DFT results

## SiO2(101) (α-cristobalite, 4.9 single silanols/nm²), band of the bend of CH bonded to two C and Ru (mixed with the wag of CH2 bonded to two C; the 3rd highest in wavenumber of 8 such; one mode per cell) at the reacting site after the step Ru(chd)(CO)3 → Ru(chd)(CO)2* + CO (chd = 1,3-cyclohexadiene), lateral cell size 1.6 nm²
r²SCAN+rVV10 results
remark: not checked against measurements; the product may have lower forms
infrared intensity (per cell, field normal to the surface): 0.1 km/mol

## hydroxylated (-111) surface of monoclinic HfO2 with 2.3 terminal OH/nm² and 2.3 bridging OH/nm², band of the skeletal bend at C bonded to Mo and O (mixed with the skeletal bend at Mo bonded to five C and O; skeletal bend at O bonded to C and Hf; the 4th highest in wavenumber of 4 such; one mode per cell) at the reacting site after the step Mo(CO)6 → Mo(CO)5* + CO, lateral cell size 1.3 nm²
rev-vdW-DF2 results
remark: not checked against measurements; the product may have lower forms
infrared intensity (per cell, field normal to the surface): 0.1 km/mol

## otherwise hydrogen-saturated 2×1 silicon (001) surface, band of the antisymmetric C-H stretch of CH3 bonded to Si (2 modes per cell) at the reacting site after the step SiH3CH3(g) → SiH3* + CH3* (at the two atoms of one dimer (bare Si and bare Si)), lateral cell size 2.4 nm²
r²SCAN+rVV10 results
remark: not checked against measurements; the product may have lower forms
infrared intensity (per cell, field normal to the surface): 0.2 km/mol

## Ir(111), with a quarter layer of O in fcc hollows (2×2), band of the bend of CH bonded to two C and Ru (the 6th highest in wavenumber of 6 such; 3 modes per cell) at the reacting site after the step Ru(EtCp)2 → C14H17Ru* + H* (Ru(EtCp)2 dissociates at a C-H bond of an ethyl's CH3), 1.0 nm² cell
PBEsol results
remark: not checked against measurements; the product may have lower forms
infrared intensity (per cell, field normal to the surface): 1.3 km/mol

## amorphous InGaZnO4 surface model (OH coverage = 6.9 nm⁻²), band of the rock of CH3 bonded to Si (the higher in wavenumber of 2 such; 2 modes per cell) at the reacting site after the step O-H* + O-SiMe2(NMe2)* → (O)2SiMe2* + HNMe2 (earlier: SiMe2(NMe2)2 binds at O-H and loses NMe2 as HNMe2), lateral cell size 1.2 nm²
r²SCAN+rVV10 results
remark: not checked against measurements; one small patch, and a learned potential made the glass; the product may have lower forms
infrared intensity (per cell, field normal to the surface): 2.1 km/mol

## adsorbate-free Ru(0001), band of the antisymmetric deformation of CH3 bonded to three Ru (2 modes per cell) at the reacting site after the step InMe3 → InMe2* + Me*, lateral cell size 1.0 nm²
r²SCAN+rVV10 results
remark: not checked against measurements; the product may have lower forms
infrared intensity (per cell, field normal to the surface): 0.0 km/mol

## bare Mo(110), band of the rock of CH3 bonded to three Mo (the lower in wavenumber of 2 such; one mode per cell) at the reacting site after the step Pt(MeCp)Me3 → Pt(MeCp)Me2* + Me*, 1.1 nm² cell
r²SCAN+rVV10 results
remark: not checked against measurements; other bonds also changed, which the equation doesn't show; the product may have lower forms
infrared intensity (per cell, field normal to the surface): 0.2 km/mol

## β-Si3N4(0001) covered with NH2 (6.0 nm⁻²) and NH (6.0 nm⁻²), band of the rock of CH3 bonded to N (the 3rd highest in wavenumber of 3 such; 2 modes per cell) at the reacting site after the step N-Hf(NH2)(NMe2)2* + NH3 → N-Hf(NH2)2(NMe2)* + HNMe2 (earlier: Hf(NMe2)4 binds at N-H and loses NMe2 as HNMe2, then NH3 replaces the grafted group's NMe2 with NH2, releasing HNMe2), lateral cell size 1.5 nm²
rev-vdW-DF2 results
remark: not checked against measurements; the product may have lower forms
infrared intensity (per cell, field normal to the surface): 0.1 km/mol

## hydroxylated α-Al2O3(1-102) slab bearing 4.1 terminal and 4.1 bridged OH per square nanometer of surface, band of the bend of OH bonded to Al (the higher in wavenumber of 2 such; one mode per cell) at the reacting site after the step O-H* + HfCl4 → O-HfCl3* + HCl, lateral cell size 1.2 nm²
PBEsol results
remark: not checked against measurements; the product may have lower forms; less sure, as it couples to atoms that were held; rough, from few k-points
infrared intensity (per cell, summed over both in-plane directions): 210 km/mol